{"formula": "initially bare rutile SnO2(110), after replacing 3.1 O per nm² by S", "case": "1.29 nm² cell", "xc": "rev-vdW-DF2//r2SCAN+rVV10", "remark": "sensitive to the slab's thickness", "change in the vacuum level from the unmodified surface, with potentials aligned deep in the slab [eV]": -0.29}
{"formula": "hydroxylated α-Al2O3(1-102), with 4.1 terminal OH and 4.1 bridging OH per nm², after replacing 5.8 OH per nm² by F", "case": "1.22 nm² cell", "xc": "r2SCAN+rVV10", "remark": "a rebuilt layer, which a real surface needn't reach; the starting surface has a lower form", "change in the vacuum level from the unmodified surface, with potentials aligned deep in the slab [eV]": 1.02}
{"formula": "originally adsorbate-free Si(100) with buckled dimer rows in p(2×2) order, with 3.4 I nm⁻² added by adsorption", "case": "simulation cell with a 1.18 nm² cross-section parallel to the surface", "xc": "RPBE//r2SCAN+rVV10", "remark": "r2SCAN+rVV10 missed its lab check on level shifts", "change in the vacuum level from the unmodified surface, with potentials aligned deep in the slab [eV]": 0.14}
{"formula": "initially bare (10-10)-oriented GaN after a surface uptake of 1.0 × 10¹⁴ HBr/cm²", "case": "simulation cell with a 0.99 nm² cross-section parallel to the surface", "xc": "r2SCAN+rVV10", "change in the vacuum level from the unmodified surface, with potentials aligned deep in the slab [eV]": 0.44}
{"formula": "Ge(110), each top Ge atom capped by one H, after adsorption of 1.5 HCl nm⁻²", "case": "simulation cell with a 1.36 nm² cross-section parallel to the surface", "xc": "rev-vdW-DF2//r2SCAN+rVV10", "remark": "a rebuilt layer, which a real surface needn't reach; r2SCAN+rVV10 missed its lab check on level shifts", "change in the vacuum level from the unmodified surface, with potentials aligned deep in the slab [eV]": 0.42}
{"formula": "diamond(111), with one H on each top C atom, after adsorbing 1.1 O per nm²", "case": "0.88 nm² cell", "xc": "r2SCAN+rVV10", "remark": "this method missed its lab check on level shifts", "change in the vacuum level from the unmodified surface, with potentials aligned deep in the slab [eV]": 0.13}
{"formula": "fluorinated anatase TiO2(101), with 5.2 terminal F and 5.2 bridging F per nm², after adsorbing 6.9 HF per nm²", "case": "1.16 nm² cell", "xc": "r2SCAN+rVV10", "remark": "a rebuilt layer, which a real surface needn't reach", "change in the vacuum level from the unmodified surface, with potentials aligned deep in the slab [eV]": -0.32}
{"formula": "hydroxylated m-ZrO2 (001) surface, bridging OH density 7.5 nm⁻², following replacement of 7.5 OH nm⁻² by F", "case": "simulation cell with a 1.07 nm² cross-section parallel to the surface", "xc": "RPBE//r2SCAN+rVV10", "change in the vacuum level from the unmodified surface, with potentials aligned deep in the slab [eV]": 0.86}
{"formula": "initially clean m-WO3(001) with an adsorbed HCl density of 0.9 × 10¹⁴ cm⁻²", "case": "simulation cell with a 1.08 nm² cross-section parallel to the surface", "xc": "r2SCAN+rVV10", "change in the vacuum level from the unmodified surface, with potentials aligned deep in the slab [eV]": 0.19}